DFT results

Task: estimate the PBE result for Al$_{2}$CoCu [P4/mmm, tetragonal].
Answer: electronic density of states near the Fermi level (within about 0.2 eV) 0.513 states/eV per atom and average band velocity magnitude at E$_{F}$ 4.281 10⁵ m/s

Q: What does LDA give for a freestanding sheet of Nb$_{3}$S$_{4}$Se$_{4}$W (+3% in-plane uniaxial strain perpendicular to the shortest lattice vector)?
A: The electronic density of states near the Fermi level (within about 0.2 eV) is 0.637 states/eV per atom, the energy difference ΔE with respect to the unstrained lattice is 8.329 meV/atom and the uniaxial membrane stress (negative in compression) is 2.973 N/m.

Task: estimate the PBEsol result for monteponite (CdO) (at 16 gigapascals).
Answer: electronic density of states near the Fermi level (within about 0.2 eV) 0.034 states/eV per atom

Q: What does r²SCAN give for B$_{3}$N$_{4}$Sb [P$\bar{6}$m2, hexagonal] (in the AlB$_{3}$N$_{4}$ lattice)?
A: The electronic density of states near the Fermi level (within about 0.2 eV) is 0.105 states/eV per atom.

Q: What does BLYP give for Au$_{2}$InZr$_{2}$ [P4/mbm, tetragonal]?
A: The electronic density of states near the Fermi level (within about 0.2 eV) is 0.727 states/eV per atom.

Q: What does r²SCAN give for AsBrCaHf [Pmm2, orthorhombic]?
A: The electronic density of states near the Fermi level (within about 0.2 eV) is 0.615 states/eV per atom and the average band velocity magnitude at E$_{F}$ is 5.613 10⁵ m/s.

Q: What does SCAN give for SiSn [P63/mmc]?
A: The electronic density of states near the Fermi level (within about 0.2 eV) is 0.471 states/eV per atom and the average band velocity magnitude at E$_{F}$ is 10.66 10⁵ m/s.

Q: What does PBE give for LuPrSn$_{6}$ [P4/mmm, tetragonal]?
A: The electronic density of states near the Fermi level (within about 0.2 eV) is 0.934 states/eV per atom, the spin polarization ratio near the Fermi energy is 44.37 % and the largest local magnetic moment (spin contribution) is 2.097 Bohr magnetons.

Q: What does WC give for Si$_{4}$TiW$_{2}$Zr [Pm, monoclinic] (-0.75% (001) biaxial strain)?
A: The electronic density of states near the Fermi level (within about 0.2 eV) is 0.675 states/eV per atom.

Task: estimate the revPBE+SOC result for Au3Cu3Sn2 [P-6m2] (+2% biaxial strain in the (0001) plane, other dimensions held).
Answer: electronic density of states near the Fermi level (within about 0.2 eV) 0.288 states/eV per atom

Task: estimate the WC result for NbNiSi [F$\bar{4}$3m, cubic] (at 4.5 gigapascals).
Answer: electronic density of states near the Fermi level (within about 0.2 eV) 0.868 states/eV per atom and average band velocity magnitude at E$_{F}$ 3.326 10⁵ m/s

Task: estimate the PBEsol result for ordered Si$_{0.5}$Ge$_{0.5}$ [I$\bar{4}$m2, tetragonal].
Answer: electronic density of states near the Fermi level (within about 0.2 eV) 0.358 states/eV per atom and average band velocity magnitude at E$_{F}$ 13.26 10⁵ m/s